DFT results

| Formula | Symmetry | Case | Functional | Remark | Ionization energy [eV] |
|---|---|---|---|---|---|
| WSSe | - | sheet | revPBE | doubtful | 5.58 |
| GaAlO3 | Pmn21 | (100) surface, 10.7 Å film | DFT-PBEsol | doubtful: the cells may differ in a second way, such as a distortion that only some of them made, so their differences needn't come from the stated change | 6.94 |
| (100)-oriented tetragonal KMgSb surface | No. 129 | d_slab = 4.8 Å | HSE06@PBE | - | 3.46 |
| (11-20)-oriented trigonal GeSi2 surface | No. 164 | 3.9 Å thick hydrogen-passivated film | SCAN | - | 5.24 |
| Ge4H | - | sheet | DFT-PBE | - | 4.36 |
| GeC (germanium carbide) | - | sheet | DFT-PBE | - | 4.84 |
| FeS2 (iron disulfide) | - | (001) film, ca. 8 Å thick | DFT-PBEsol | - | 4.94 |
| (110)-oriented orthorhombic Ge2N2O surface | No. 36 | d_slab = 19.7 Å | DFT (r2SCAN) | - | 6.82 |